When H_i in amorphous InGaZnO4 generated with a cooling rate of 3 K/ps (H attached to Zn (1.67 Å) and a second Zn (1.71 Å), 2.26 Å from the closest O, charge state q = 0) is calculated with r²SCAN (remark: a learned potential made the glass), the Q_B(H) is -0.19 e.